Calculated properties

HSE06 hybrid DFT predicts that a nitrogen dopant on an oxygen site in tetragonal ZrSiO4 [I41/amd] (remark: a further charge may be stable; not checked against measurements) has a lower limit of the stable charge states of -1 e.

r²SCAN with HSE06 band edges predicts that a palladium dopant on a boron site in monoclinic Al7BN8 [Cm] (an ordered alloy) has a lower limit of the stable charge states of -3 e.

HSE06 hybrid DFT gives an interstitial ruthenium atom in cubic ordered Ga0.25Al0.75P [P-43m] (an ordered alloy) (remark: a lower state may be missing; a charge may not be stable; a further charge may be stable; this method missed its lab check) a lower limit of the stable charge states of -2 e.

r²SCAN with HSE06 band edges predicts that an arsenic dopant on a zinc site in cubic ordered Mg0.25Zn0.75Se [P-43m] (an ordered alloy) has a lower limit of the stable charge states of -1 e.

r²SCAN with HSE06 band edges gives a lanthanum dopant on a bismuth site in orthorhombic SrBi2Ta2O9 [Cmc21] (remark: a further charge may be stable) a lower limit of the stable charge states of 0.00 e.

r²SCAN+rVV10 with HSE06 band edges predicts that Ta on Cd's site in Mg3CdTe4 [P-43m] (an ordered alloy) has a lower limit of the stable charge states of 0.00 e.